Calculated properties

Calculations on InAlS3 (P61) with HSE06 yield a magnetic moment of 0.00 μB per atom.
Calculations on orthorhombic Ra₂HgP₂ (#72) with r²SCAN+rVV10 yield a calculated bandgap of 0.95 eV.
With the study of a defect in DD-RSH-CAM (on r²SCAN+rVV10's structures), we obtain for the H interstitial (Hᵢ) in hexagonal Mg₃BN₃ (#194) an EC − ED of interstitial hydrogen (DD-RSH-CAM) of 0.51 eV, a DD-RSH-CAM acceptor transition level of the defect relative to the valence band maximum of 3.04 eV and a distance of the deepest charge transition level from the closer band edge, calculated with DD-RSH-CAM of 0.51 eV.
With r²SCAN+rVV10, against HSE06's band edges, we obtain for interstitial H in Li2CuI3 (Imm2) a donor ionization energy of 3.03 eV, an interstitial hydrogen acceptor energy EA − EV of 1.21 eV and a min(ET − EV, EC − ET) for the deepest defect level of 1.21 eV.